Calculated properties

LC-ωPBE-D3(BJ)/SMD//B3LYP-D4 with no outer waters predicts that the aqueous conversion of [SbBr(OH)2(H2O)] (seesaw, singlet) to [SbBr(OH)2] (trigonal pyramidal, singlet) (liquid water as the balancing species) (remark: not checked against measurements) has a standard free energy change ΔG° at 25 °C of -9.9 kJ/mol.
LC-ωPBE-D3(BJ)/SMD//B3LYP-D4 with no outer waters gives the aqueous conversion of [As(C4H2O6)(OH)3]²⁻ (octahedral, singlet, ligand bound by 2 alcohol O and 1 carboxyl O) to [As(C4H3O6)(OH)4]²⁻ (octahedral, singlet, ligand bound by 1 alcohol O and 1 carboxyl O, protonated at alcohol O) (balanced by liquid water; ligand, in any protonation state: L-tartrate) (remark: not checked against measurements) a standard free energy change ΔG° at 25 °C of 4.7 kJ/mol.
ωB97M-V/SMD//B3LYP-D4 with 12 explicit outer waters and a learned potential's vibrations gives the aqueous conversion of [Bi(C2O4)(OH)(H2O)3] (pentagonal pyramidal, singlet, ligand bound by 2 carboxyl O) to [Bi(C2O4)(OH)(H2O)4] (pentagonal bipyramidal, singlet, ligand bound by 2 carboxyl O) (balanced by liquid water; ligand, in any protonation state: oxalate) (remark: not checked against measurements; unsure by about 10 kJ/mol) a standard free energy change ΔG° at 25 °C of 7.0 kJ/mol.
LC-ωPBE-D3(BJ)/SMD//B3LYP-D4 with no outer waters gives the aqueous conversion of [VO(SO4)(H2O)4] (distorted octahedral, doublet, ligand bound by 1 sulfuryl O) to [VO(SO4)(H2O)3] (octahedral, doublet, ligand bound by 2 sulfuryl O) (balanced by liquid water; ligand, in any protonation state: sulfate) (remark: not checked against measurements) a standard free energy change ΔG° at 25 °C of -1.2 kJ/mol.
ωB97M-V/SMD//B3LYP-D4 with 12 explicit outer waters and a learned potential's vibrations gives the aqueous conversion of [Zr(C4H4O4)(OH)2(H2O)2] (octahedral, singlet, ligand bound by 2 carboxyl O) to [Zr(C4H5O4)(OH)3(H2O)2] (octahedral, singlet, ligand bound by 1 carboxyl O, protonated at carboxyl O) (balanced by liquid water; ligand, in any protonation state: succinate) (remark: not checked against measurements; unsure by about 10 kJ/mol) a standard free energy change ΔG° at 25 °C of 15.0 kJ/mol.
PBE0-D3(BJ)/SMD//B3LYP-D4 with no outer waters gives the aqueous conversion of [WCl2(OH)2(H2O)2] (octahedral, triplet) to [WOCl2(H2O)3] (octahedral, singlet) (liquid water as the balancing species) (remark: not checked against measurements) a standard free energy change ΔG° at 25 °C of 37.5 kJ/mol.
r²SCAN-D4/SMD//B3LYP-D4 with no outer waters predicts that the aqueous conversion of [Ge(H3SiO4)2(OH)4]²⁻ (octahedral, singlet, ligand bound by 2 O, protonated at O ×6) to [Ge(H2SiO4)2(OH)2]²⁻ (trigonal bipyramidal, singlet, ligand bound by 3 O, protonated at O ×4) (balanced by liquid water; ligand, in any protonation state: silicate) (remark: not checked against measurements) has a standard free energy change ΔG° at 25 °C of 17.9 kJ/mol.
ωB97M-V/SMD//B3LYP-D4 with no outer waters predicts that the aqueous conversion of [La(C2H4NO2)2(H2O)5]⁺ (capped square antiprismatic, singlet, ligand bound by 2 amine N and 2 carboxyl O) to [La(C2H4NO2)2(H2O)4]⁺ (dodecahedral, singlet, ligand bound by 2 amine N and 2 carboxyl O) (balanced by liquid water; ligand, in any protonation state: glycinate) (remark: not checked against measurements) has a standard free energy change ΔG° at 25 °C of 1.0 kJ/mol.
ωB97M-V/SMD//B3LYP-D4 with no outer waters predicts that the aqueous conversion of [Ge(C3H2O4)(H2O)] (trigonal pyramidal, singlet, ligand bound by 2 carboxyl O) to [Ge(C3H3O4)(OH)(H2O)] (trigonal pyramidal, singlet, ligand bound by 1 carboxyl O, protonated at carboxyl O) (balanced by liquid water; ligand, in any protonation state: malonate) (remark: not checked against measurements) has a standard free energy change ΔG° at 25 °C of 15.1 kJ/mol.
ωB97M-V/SMD//B3LYP-D4 with no outer waters gives the aqueous conversion of [Co(SO4)(OH)(H2O)4] (octahedral, singlet, ligand bound by 1 sulfuryl O) to [Co(SO4)(OH)(H2O)3] (octahedral, quintet, ligand bound by 2 sulfuryl O) (balanced by liquid water; ligand, in any protonation state: sulfate) (remark: not checked against measurements) a standard free energy change ΔG° at 25 °C of 15.1 kJ/mol.
PBE0-D3(BJ)/SMD//B3LYP-D4 with no outer waters predicts that the aqueous conversion of [CeF3(OH)(H2O)3] (pentagonal bipyramidal, singlet) to [CeF3(OH)(H2O)2] (octahedral, singlet) (liquid water as the balancing species) (remark: not checked against measurements) has a standard free energy change ΔG° at 25 °C of -10.3 kJ/mol.
PBE0-D3(BJ)/SMD//B3LYP-D4 with no outer waters predicts that the aqueous conversion of [GaI2(H2O)4]⁺ (octahedral, singlet) to [GaI2(H2O)2]⁺ (tetrahedral, singlet) (liquid water as the balancing species) (remark: not checked against measurements) has a standard free energy change ΔG° at 25 °C of -0.2 kJ/mol.